r²SCAN predicts that trigonal Hf20Ag3PbSn12 [P-31m] has a density of 12.05 g/cc, an energy above the convex hull of competing phases of 22 meV per atom, a cohesive energy of 5.33 eV atom⁻¹ and a density of states at the Fermi energy of 0.66 per eV per atom.
HSE gives monoclinic Na2AgF4 [P21/c] a computed energy band gap of 3.0 eV.